Q: What does r2SCAN ΔSCF on r2SCAN+rVV10 geometries give for a surface Si atom (bonded to 3 Si, and to Cl of the adsorbate; 1.7 Å below the adsorbate-free surface's top heavy atom) beside reacted SiH2Cl2 (split into ClH4NSi (with NH2 from the slab, with no bond to the surface) and Cl (on Si)) on Si(100)(2×1) with 0.5 ML NH2 and 0.5 ML H paired on each dimer, with NH2 confined to one side of the row (areal coverage of 0.85 per square nanometer) (remark: its lab check passed, but had no case like this; other products may be lower)?
A: The BE(Si 2p3/2) relative to E_vac of the surface prior to adsorption (single-line experimental calibration) is 104.32 eV, the ΔBE(Si 2p3/2) vs. the substrate peak is 1.07 eV, the initial-state term of ΔEB(Si 2p3/2) relative to the substrate line is 0.86 eV and the relaxation contribution to the Si 2p3/2 chemical shift with respect to the substrate peak is 0.21 eV.